crystal & space group & case & theory & calculated band gap [eV] \\
\hline
intermetallic Mg$_3$RuPd$_2$Pb$_3$ & P-62m, No. 189 & with the lattice vectors of Mg$_3$RuPd$_2$Sn$_3$ & HSE06 & 0.00 \\